Simulation summary

formula  space group  case  theory  remark  result
IrCo4Al5  Cmmm, orthorhombic  -  DFT-r2SCAN  -  electronic density of states near the Fermi level (within about 0.4 eV) 0.412 states/eV per atom
PtTa2S6  C2/m, monoclinic  Sb_S (site 2 of 3), 1 out of 18  DFT-r2SCAN  -  electronic density of states near the Fermi level (within about 0.4 eV) 0.196 states/eV per atom
YB4  P4/mbm  Ag substituting for Y, 1 in 8  DFT-PBEsol  -  electronic density of states near the Fermi level (within about 0.4 eV) 0.137 states/eV per atom
Nb4W3  R-3m, rhombohedral  -  DFT-HSE06  -  electronic density of states near the Fermi level (within about 0.4 eV) 0.733 states/eV per atom
Ta4GaC3  P63/mmc, hexagonal  Si_Ga, dopant: Si, 16.7%  r2SCAN+D3(BJ)  -  electronic density of states near the Fermi level (within about 0.4 eV) 0.311 states/eV per atom
Nb6Mn5Ru  Immm, orthorhombic  -  HSEsol  -  electronic density of states near the Fermi level (within about 0.4 eV) 0.304 states/eV per atom
TaMo2CrN2  P4mm  -  OFR2  -  electronic density of states near the Fermi level (within about 0.4 eV) 0.408 states/eV per atom; spin polarisation of the electronic states near the Fermi level 15.95 %; maximum local spin moment 2.344 μB
Ta2WMoSe8  P-6m2  Sb substituting for Se (site 2 of 4), 1 in 32  HSE06+D3(BJ)  doubtful: the cells may differ in a second way, such as a distortion that only some of them made, so their differences needn't come from the stated change  electronic density of states near the Fermi level (within about 0.4 eV) 0.344 states/eV per atom
LaCo4B  P6/mmm  -  r2SCAN+rVV10  -  electronic density of states near the Fermi level (within about 0.4 eV) 0.890 states/eV per atom; spin polarisation of the electronic states near the Fermi level -58.94 %; maximum local spin moment 1.969 μB
NbAu2  Cmcm, orthorhombic  Li_Au, 1 out of 24  vdW-DF  -  electronic density of states near the Fermi level (within about 0.4 eV) 0.663 states/eV per atom
β-MoB2  R-3m  Se substituting for B (site 1 of 2), 1 in 16  DFT-HSE06  -  electronic density of states near the Fermi level (within about 0.4 eV) 0.202 states/eV per atom
SrCa2LaNi  P4/mmm, tetragonal  -  DFT-PBEsol  -  electronic density of states near the Fermi level (within about 0.4 eV) 0.918 states/eV per atom
Sc3RuAg2  P4/mmm, tetragonal  neutral V_Sc (14-fold site), 24-atom simulation cell  DFT-HSE06  -  electronic density of states near the Fermi level (within about 0.4 eV) 0.466 states/eV per atom
WMo2CrN4  P-6m2, hexagonal  P_N (next to 3 Mo and 3 W), 1 out of 16  optB88-vdW+U  -  electronic density of states near the Fermi level (within about 0.4 eV) 0.508 states/eV per atom
CaScTiPt2  I-4m2  Nb substituting for Sc, 1 in 5  HISS  -  electronic density of states near the Fermi level (within about 0.4 eV) 0.511 states/eV per atom
Sr3YPd8  Cm, monoclinic  -  DFT-HSE06  -  electronic density of states near the Fermi level (within about 0.4 eV) 0.350 states/eV per atom